Calculated properties

HSE predicts that a F substitutional on O neighboring an In-site vacancy in bixbyite In$_2$O$_3$ (Ia$\bar{3}$, no. 206) (indium site having 6 oxygen neighbours, mean distance 2.19 Å, excess of spin-up over spin-down worth 2 μB at charge +2 and 1 μB at charge +1) (remark: the same atoms are lower as another defect; such values missed their lab check) has a 0 K emission peak width (FWHM) for capture of a CBM electron by the +2 charge state of 0.47 eV.
r²SCAN gives a Zn atom (bonded to 4 O at 1.95 to 2.11 Å) in a-Ga-Zn-O (cation ratio Ga:Zn = 1:2) (pristine structure from quench run 5) (remark: such values missed their lab check; a learned potential made the glass) a ⁶⁷Zn quadrupole coupling constant (C_Q) of 19.5 MHz and an asymmetry η$_Q$ of the quadrupole coupling tensor of 0.64.
B3LYP-D4/C-PCM gives the intermediate in the aqueous cleavage of the Si-C bond of Si(OH)2-CH2 in the ring Si(OH)2CH2(SiH2CH2) (a cluster model of SiC or SiCO) by OH⁻ (3 further explicit waters, etchant at 1 mol/L, associative path; at this point: adduct) a d(Si–C) for the bond to the leaving group of 2.021 angstrom.
HSE06 ΔSCF on r2SCAN geometries gives an Al substitutional on Zn neighboring an Al substitutional on Zn in zinc-blende ZnS (F$\bar{4}$3m, no. 216) (charge 0, atom: S with 2 Zn at 2.32 Å and 2 Al at 2.38 to 2.39 Å, 2.4 Å from the defect) (remark: such values missed their lab check, which had only other elements) a S 2p core-level binding energy shift from the defect-free crystal of -0.30 eV.
HSE gives a Sr substitutional on Ga in ordered Ga$_{0.125}$Al$_{0.875}$N (Cm, no. 8) (ordered alloy) (remark: a lower state may be missing; the host's gap may be too narrow; not checked against measurements) a (0/+1) level relative to the valence band maximum of 0.62 eV, a (0/+1) level's depth below the conduction band minimum of 4.60 eV, a (−1/0) level relative to the valence band maximum of 1.35 eV and a (−1/0) level's depth below the conduction band minimum of 3.88 eV.
r2SCAN+rVV10 predicts that the W/o-Hf$_{0.5}$Zr$_{0.5}$O$_2$/W stack in short circuit ((001)-oriented Pca2_1 film, (110)-oriented metal) (8 cation planes thick, ordered alloy, bcc W strained to fit the film, single domain, polarization counted from cubic fluorite, with Sn in place of all the outermost cations at its top interface, polarized toward the top interface, planes counted from the interface that the polarization points away from) (remark: not checked against measurements; an interface reacted) has a layer-averaged cation Bader charge (cation layer 7) of 2.65 e and a layer-averaged cation Bader charge (cation layer 8) of 1.28 e.
HSE06 on r2SCAN geometries predicts that an O atom (bonded to 2 In and 2 Ga; 3.31 Å from the defect) at interstitial H (charge -1; as a hydroxyl; nearest metals In at 2.4 Å, Ga at 2.4 Å, Ga at 2.5 Å, Ga at 2.8 Å and Ga at 3.1 Å) in a-In-Ga-O (cation ratio In:Ga = 1:1) (remark: such values missed their lab check; a learned potential made the glass; it may ionize in a larger cell; metals trap two of the electrons, and in HSE06 such forms are almost never as stable as charge +1) has a ¹⁷O quadrupolar coupling constant C_Q of -2.37 MHz.
PBE0-D3(BJ)/SMD//B3LYP-D4 with no outer waters predicts that the aqueous equilibrium [Co(C6H5N3)(H2O)5]²⁺ + C6H5N3 ⇌ [Co(C6H5N3)2(H2O)4]²⁺ + H2O (ligand, in any protonation state: benzotriazole) (remark: the same calculation in ωB97M-V/SMD missed its lab check; the method's mean absolute error on like measurements is 10.0 log units) has a log10 of the stability constant at 25 °C of 1.8.
harmonic transition-state theory on optB88-vdW//rev-vdW-DF2 gives the reaction Ir(acac)3* → Ir(acac)2* + acac* on Ir(111) precovered with 11.2 Al per nm² (1.61 nm² cell, acac: acetylacetonate) (remark: the same calculation in rev-vdW-DF2 missed its lab check on clean surfaces' barriers; the surface itself rearranges; the layer rearranges into a higher form than its reference, and a lower one may exist; the search may have missed a lower arrangement of the layer; DFT didn't follow the whole path; may be too fast, as any rise to the separated fragments isn't counted) a lg(k$_{fwd}$/s⁻¹) at 200 °C of 9.1, a lg(k$_{fwd}$/s⁻¹) at 300 °C of 9.8, a lg(k$_{fwd}$/s⁻¹) at 400 °C of 10.4 and a log10 of the reactive sticking coefficient at 300 °C of 0.0.
HSE06 on r2SCAN geometries gives a Zn atom (bonded to 4 O; 3.30 Å from the defect) at interstitial H (charge -1; as H on metal; nearest metals Zn at 1.6 Å, In at 2.6 Å, Zn at 2.7 Å, Ga at 3.1 Å and Zn at 3.1 Å) in a-InGaZnO (In:Ga:Zn = 5:1:6) (remark: such values missed their lab check; a learned potential made the glass; usually not the lowest form at this charge; includes a lasting rearrangement of the glass) a ⁶⁷Zn quadrupole coupling constant (C_Q) of 21.0 MHz.
r2SCAN+rVV10//rev-vdW-DF2 predicts that the dissociation of adsorbed CH$_3$C(CH$_2$)N into adsorbed CH$_2$C(CH$_2$)N and H on Ni/Si-terminated NiSi(010) (b < a < c setting) (remark: not checked against measurements) has a reaction energy relative to isolated adsorbed species, without coadsorbate interactions of -0.26 eV.
harmonic transition-state theory on RPBE//rev-vdW-DF2 gives the reaction SiH4* → SiH3* + H* on Si-terminated PtSi(011) (axes b < a < c) precovered with 15.8 Si per nm² (1.58 nm² cell) (remark: the search may have missed a lower arrangement of the layer; the reactant is unbound in this method, so this means little) a lg(k$_{fwd}$/s⁻¹) at 200 °C of 5.4, a lg(k$_{fwd}$/s⁻¹) at 300 °C of 6.4 and a lg(k$_{fwd}$/s⁻¹) at 400 °C of 7.1.